crystal	system	theory	bond angle Te-H-Zn [degrees]
zinc telluride (ZnTe)	hydrogen interstitial, charge +1, C3v symmetry, atom: the defect's H, with 1 Te and 1 Zn as neighbours	DFT (r2SCAN)	179